carbon disulfide [C2/c]
functional: HSE06+D3(BJ)
atomic volume: 26 A^3/atom